Calculated properties

alpha-aluminum(III) oxide (R-3c), complex of a Zr dopant on an Al site and a Hf dopant on an Al site, lowest formation energy configuration for each q by DFT (r2SCAN) (remark: the supercell may bias an open shell's anisotropy; not checked against measurements) → strain derivative of the defect formation energy, dE_f/dε, for biaxial tension in the (001) plane, q = -1, EF at the VBM -688 meV/%, lowest slope of formation energy vs. tensile strain among defect orientations, uniaxial stress along [100], charge -1, Fermi level at the valence band maximum -284 meV/%, max. dE_f/dε over orientations (uniaxial stress ∥ [100], tensile ε > 0, q = -1, EF = E_VBM) -220 meV/%
adsorbed ZrF2 reacting with adsorbed H to give adsorbed ZrF plus adsorbed HF on the ZrSi2(021) surface (axes c < a < b) terminated by Si by harmonic transition-state theory on RPBE//rev-vdW-DF2 (remark: the saddle is only one stage's, and another may be higher; DFT didn't follow the whole path) → log10 of the forward reaction rate per site in s⁻¹ at unit coverages and 200 °C -5.7, log10 of the forward reaction rate per site in s⁻¹ at unit coverages and 300 °C -2.2, log10 of the forward reaction rate per site in s⁻¹ at unit coverages and 400 °C 0.3, log10 of the reverse rate coefficient in s⁻¹ per surface site at 300 °C, for unit coverages of the reacting species 12.3
gas-phase dissociative electron attachment e⁻ + GeMe(OMe)2 → Ge(OMe)2⁻ + CH3 by CCSD(T)//ωB97X-D3(BJ) (remark: not checked against measurements) → thermodynamic threshold energy at 0 K 0.75 eV
O vacancy holding one H in amorphous In-Ge oxide (In:Ge = 5:1), site-averaged by hybrid DFT (HSE06) (remark: a learned potential made the glass; not checked against measurements; in r2SCAN it would probably ionise first at some sites) → minimum single-hop migration barrier of H among metal sites, q = +1 1.39 eV, minimum barrier for a single hop converting M–H to hydroxyl, q = +1 1.07 eV
gas-phase Rh(hfac)(CO)2 + Si2H6 oxidative addition yielding Rh(SiH3)2(hfac)(CO)2, hfac: hexafluoroacetylacetonate by ωB97X-D3(BJ) → ΔSr(T = 298 K, P = 1 bar) -165.1 J/(mol K), zero-point energy difference (products minus reactants) 5.2 kJ/mol
amorphous indium gallium zinc oxide with an atomic ratio of In:Ga:Zn = 2:3:1, O atom (neighbours Ga at 1.82 Å (which has 4 O), In at 2.05 Å (5 O), In at 2.15 Å (6 O); 1.91 Å from the defect) at an O vacancy (charge +2; the missing O was bonded to 2 In, 1 Ga and 1 Zn; nearest metals In at 2.3 Å, In at 2.6 Å, Zn at 2.7 Å, Ga at 2.7 Å and In at 3.4 Å) by DFT (r2SCAN) (remark: such values missed their lab check; a learned potential made the glass) → oxygen-17 quadrupolar coupling C_Q 5.78 MHz, quadrupolar asymmetry parameter ηQ 0.33
gallium mononitride (GaN), complex of a Mg dopant on a Ga site and a Li dopant on a Ga site, net spin moment: 1 μB for charge 0, 2 μB for charge -1, metastable defect configuration for charge 0 by DD-r2SCAN (remark: may be a broken-symmetry spin state; such values missed their lab check) → effective vibrational energy ħΩ of the charge 0 state along the 0/-1 configuration coordinate 35 meV, reorganization energy in charge state -1, from the optimized geometry of charge state 0 0.73 eV, Huang–Rhys factor S for relaxation in charge state -1 from the geometry of charge state 0 16, effective vibrational energy ħΩ of the charge -1 state along the 0/-1 configuration coordinate 42 meV, spectral width of the emission at T = 0 K (e⁻ capture, initial q = 0) 0.40 eV
clean GaN(000-1)-2×2 with Ga adatoms, neutral As atom on N's site, 1.05 nm² cell by r2SCAN+rVV10 → Bader charge of the As atom (in the top atomic layer (a site that bears an adatom)) -0.85 e, Bader charge of the As atom (in the top atomic layer (a threefold site)) -0.73 e, Bader charge of As in the third atomic layer -0.99 e, Bader atomic charge of As in the fifth atomic layer from the surface -1.01 e
Si-Si bond cleavage in Si(SiH3)(OH)2-SiH3 (a cluster model of silicon) by OH⁻ in aqueous solution, +1 explicit H2O, [etchant] = 1 M, associative route by PBE0-D3(BJ)/SMD//B3LYP-D4 (remark: this method missed its lab check; the change with temperature is unreliable; with so few waters the barrier may be far off) → log₁₀(k_TST/s⁻¹) per bond (80 °C, [etchant] = 1 M) 5.8
a single B adatom on W(100) by transition-state theory on PBEsol with r2SCAN+rVV10's prefactor (remark: the same calculation in r2SCAN+rVV10 missed its lab check on barriers) → site-to-site jump frequency per path along the easiest direction at 25 °C 2.3e-23 s⁻¹, site-to-site jump frequency per path along the easiest direction at 100 °C 3.7e-16 s⁻¹, site-to-site jump frequency per path along the easiest direction at 250 °C 6e-08 s⁻¹, site-to-site jump frequency per path along the easiest direction at 400 °C 0.0022 s⁻¹
Mo(110) bearing 0.5 ML O at threefold hollow sites in a (2×1) arrangement, band of the symmetric Mo-O stretch of O bonded to three Mo (8 modes per cell), simulation cell of 1.1 nm² by rev-vdW-DF2 → ⟨d⟩ of the stretching bonds 2.053 Å
SiH4* + F* → SiH3* + HF* step on the (0001) surface of Ti5Si3 with mixed Si/Ti termination by RPBE//rev-vdW-DF2 (remark: the program warned about an electronic state; a lower path, on which other bonds change too, may exist; a much lower path may exist) → E_act vs. separately adsorbed reactants 2.77 eV